Calculated properties

## diamond cubic Si (space group Fd-3m), vacancy of Si next to a vacancy of Si, charge +1, spin 1/2, about C2h symmetry, nucleus: Si with 4 Si at 2.34 to 2.38 Å, 3.86 Å from the atom with the most spin, mean of 4 alike
PBEsol on HSE06 geometries results
remark: the ground state is unsure; not the lowest state that a search found
atomic spin population (Voronoi partitioning): 0.018 electrons

## 4H-silicon carbide, H in an interstitial position paired with N in an interstitial position, 4H polytype, charge +1, spin 1/2, about Cs symmetry, nucleus: Si with 1 N at 1.75 Å and 3 C at 1.84 to 1.88 Å, 1.75 Å from the atom with the most spin
r2SCAN on HSE06 geometries results
atomic spin population (Voronoi partitioning): -0.002 electrons